Computed values

The reaction aniline → NHPh* + H* (by N-H scission, opening one of the surface's Si-O bonds) on amorphous SiO2 with 4.1 F per nm² (1.45 nm² cell) was studied in r2SCAN+rVV10 (remark: one patch of a glass that a learned potential made; the slab has a lower form), where its H–O separation at the saddle point for the bond that forms equals 1.48 Å, its N–Si separation at the saddle point for the bond that forms equals 1.84 Å, its N–H separation at the saddle point for the bond that breaks equals 1.10 Å, its O–Si separation at the saddle point for the bond that breaks equals 2.42 Å and its lower limit of the transition-state imaginary frequency equals 269 cm^-1.